According to r2SCAN, a Ga atom (bonded to 4 O; 3.91 Å from the defect) at an O vacancy holding one H (charge -1; as H on metal; the missing O was bonded to 2 Ga and 1 Zn; nearest metals Ga at 1.9 Å, Zn at 2.1 Å, Ga at 2.7 Å, Ga at 3.1 Å and Zn at 3.4 Å) in glassy InGaZnO$_{4}$ (remark: not checked against measurements; a learned potential made the glass; it may ionize in a larger cell; metals trap two of the electrons, and in HSE06 such forms are almost never as stable as charge +1; without the cell's charged background, about 0.2 eV higher per unit of positive charge; with the core hole its sign may differ) has a Ga 1s binding energy shift without final-state effects, relative to the Ga average in the defect-free film of -0.04 eV and a Ga 1s binding energy shift without final-state effects, relative to the same atom in the absence of the defect of 0.06 eV.